According to r2SCAN+U shifted to the HSE06 gap, Ba2NpMoO6 (I4/m, No. 87) has a refractive index at long wavelengths of 2.36, an electronic permittivity of 5.57, a refractive index at 589 nm of 2.96, a birefringence at long wavelengths of 0.186, a birefringence at 589 nm of 1.472 and an onset of direct absorption at 1 per μm of 1.54 eV.